{"compound": "Nb₂W₂Mo₃", "space_group": "C2/m", "method": "r2SCAN meta-GGA", "lattice parameter along the a axis [angstrom]": 10.11, "lattice parameter b [angstrom]": 3.190, "length of lattice vector c [angstrom]": 7.143, "theoretical density [g/cm^3]": 12.25, "mean NN distance [angstrom]": 2.737, "lattice angle β of the conventional cell [deg]": 98.05}